amorphous HfO2 with 6.7 OH per nm², surface Hf atom (bonded to 6 O, and to F of the adsorbate; 3.3 Å below the adsorbate-free surface's top heavy atom; one of 2 alike) beside reacted F2 (split into 2 × F (on Hf)), coverage 0.84 per nm² / HSE06 ΔSCF on r²SCAN+rVV10 geometries (remark: its lab check passed, but had no case like this; one small patch, and a learned potential made the glass; its calibration, in a metal, may not carry over; other products may be lower; less sure for a transition metal in a compound) / hafnium 4f7/2 ionisation energy referred to the adsorbate-free surface's vacuum level after calibration against a single measured line 20.85 eV
silanol-terminated SiO2 (α-cristobalite, (101) face) with 4.9 single ≡Si–OH sites per nm², Hf atom (in Cl3HHfLaO2; bonded to O and 3 Cl, and to O of the surface) of the adsorbed product of the step La-O-H* + HfCl4 → La-O-HfCl3* + HCl (earlier: LaCp3 binds at O-H and loses Cp as CpH, then H2O replaces the grafted group's Cp with OH, releasing CpH (twice)), adsorbed at an areal density of 0.61/nm² / PBEsol ΔSCF on r²SCAN+rVV10 geometries (remark: its lab check passed, but had no case like this; its calibration, in a metal, may not carry over; the product may have lower forms; less sure, as electrons probably drifted into a level that the hole pulls down; less sure for a transition metal in a compound) / hafnium 4f7/2 ionisation energy referred to the adsorbate-free surface's vacuum level after calibration against a single measured line 22.08 eV